- Rb3NaLi4S4 [P-43m]: PBE CBM effective mass 0.35 m_e